Q: What does optPBE-vdW give for the VPt₄Pd₂ (110) surface (C2/m) (film thickness 3.5 Å)?
A: The electron work function is 5.16 eV.

Q: What does r2SCAN meta-GGA give for a P-for-S substitution in a sheet of MnS₂ (1 out of 24)?
A: The electron work function is 6.05 eV.

Q: What does r2SCAN meta-GGA give for the Sc₂HfIr₃ (101) surface (P4/mmm) (film thickness 11.9 Å)?
A: The electron work function is 3.56 eV.

Task: estimate the HSE06 hybrid DFT result for the (10-10) surface of RhCo (P-3m1) (6.8 Å film) (remark: doubtful: the cells may be in different spin or electronic states, so their differences needn't come from the stated change).
Answer: electron work function 4.57 eV

Q: What does r2SCAN meta-GGA give for a (101)-oriented slab of Y₃Rh₂Sn (about 10 Å thick, orientation given in the ordered crystal's axes, with iridium in place of the outermost rhodium)?
A: The electron work function is 3.32 eV.

Q: What does HSE06 hybrid DFT give for the Rh₂Sn₃ (112̄0) surface (P6₃/mmc) (film thickness 6.3 Å)?
A: The electron work function is 4.61 eV.

Task: estimate the HSE06 hybrid DFT result for the Ca₂PdAl₃ (101̄0) surface (P6₃/mmc) (film thickness 14.5 Å).
Answer: electron work function 2.94 eV

Task: estimate the r2SCAN meta-GGA result for the Sr₄IrAu (101) surface (P4/mmm) (film thickness 16.9 Å).
Answer: electron work function 2.60 eV

Task: estimate the DFT-LDA result for a (110)-oriented slab of Ru₃PtGeSi₃ (around 11 angstroms thick, outermost silicon swapped out for gallium).
Answer: electron work function 5.03 eV

Task: estimate the HSE06 hybrid DFT result for the (10-10) surface of Li2IrSi3 (P63/mmc) (12.9 Å film).
Answer: electron work function 3.71 eV

Q: What does GGA-PBEsol give for the BaNi₂SnSb (100) surface (P4/nmm) (film thickness 6.8 Å)?
A: The electron work function is 3.50 eV.

Task: estimate the HISS result for the LaNi₄In₆ (001) surface (I4̄2m) (film thickness 4.7 Å).
Answer: electron work function 4.13 eV

Task: estimate the DFT-LDA result for the Sr₆InAl (100) surface (I4/mmm) (film thickness 14.3 Å).
Answer: electron work function 1.81 eV

Task: estimate the GGA-PBEsol result for the (10-11) surface of Ba4Zn2In (R-3m) (9.8 Å film).
Answer: electron work function 2.21 eV

Task: estimate the HSE06 hybrid DFT result for the Y₅RhPd₄ (101) surface (P4/mmm) (film thickness 13.5 Å).
Answer: electron work function 3.39 eV

Task: estimate the vdW-DF result for the RuPt₅Pd₄ (101) surface (P4/mmm) (film thickness 10.8 Å).
Answer: electron work function 4.95 eV